DFT results

- LaYRuCu, slab model of the (110) surface, about 7 Å thick: HSE06 vacuum work function 3.18 eV
- CeAgPb in P63mc, (10-10) surface, 8.4 Å film: LDA vacuum work function 4.52 eV
- MoFePtNi, (100) film, about 7 Å thick, with Mn for the outermost Fe: PBEsol vacuum work function 4.64 eV
- PtSnNb2S8 in Pm, 2D sheet, 2 layers: optB88-vdW vacuum work function 6.04 eV
- La6In2N, slab model of the (111) surface, about 12 Å thick (on the ordered crystal's own axes), with Ga for the outermost In: HSE03 (remark: doubtful: this k-mesh is coarse for a metal) vacuum work function 3.03 eV
- purple gold (AuAl2), (311)-oriented surface, 12.7 Å film: PBEsol+D3 vacuum work function 4.56 eV
- BaYPt2 in P4/mmm, (110) surface, 10.1 Å film: PBEsol+SOC vacuum work function 2.58 eV
- AgCu4Zn5 in P4/mmm, (110) surface, 4.0 Å film: r2SCAN vacuum work function 4.44 eV
- Zr4NbC4, slab model of the (001) surface, about 9 Å thick (on the ordered crystal's own axes), with B for the outermost C: HSEsol (remark: doubtful: this k-mesh is coarse for a metal) vacuum work function 4.43 eV
- LaPtAuAl2 in P4/nmm, (100)-oriented surface, 8.7 Å film: r2SCAN+SOC vacuum work function 3.91 eV
- Fe3Ga2, slab model of the (10-11) surface, about 8 Å thick: HSE06 (remark: doubtful) vacuum work function 4.16 eV
- Sr2Au3Al6 in P-62m, (10-10)-oriented surface, 20.6 Å film: r2SCAN vacuum work function 3.15 eV
- Mn2FeCo in R3m, (11-20) surface, 4.9 Å film: r2SCAN (remark: doubtful) vacuum work function 3.93 eV
- Ba2CuZn in P63/mmc, (10-10)-oriented surface, 11.5 Å film: HSE06 vacuum work function 2.54 eV
- In2Sb2Se3Te3 in C2/m, 2D sheet, 1 layer: MVS vacuum work function 5.60 eV
- TiRhCu in I4mm, (110) surface, 6.7 Å film: PBEsol vacuum work function 4.59 eV
- CoPtCu in P4mm, (110)-oriented surface, 7.6 Å film: HSE06 vacuum work function 4.75 eV
- Nb2WMo8 in C2/m, (100) surface, 7.8 Å film: r2SCAN vacuum work function 3.89 eV
- Hf3Ti2S10, P on the S site (site 3 of 5) in a sheet, 1 in 20: r2SCAN+D3(BJ) (remark: doubtful) vacuum work function 6.48 eV
- Co2Pt, (001) film, about 11 Å thick, with Fe for the outermost Co: r2SCAN vacuum work function 4.92 eV
- In6GaBi2 in C2/m, (100) surface, 9.2 Å film: r2SCAN+D4+SOC vacuum work function 4.04 eV
- HfAuAl in P-6m2, (11-20) surface, 11.0 Å film: MS1 vacuum work function 4.49 eV
- La4YCu5 in P4/mmm, (110)-oriented surface, 10.0 Å film: r2SCAN+SOC vacuum work function 2.84 eV
- Ti2Ge in I4/mcm, (101)-oriented surface, 11.7 Å film: SCAN+rVV10 vacuum work function 3.74 eV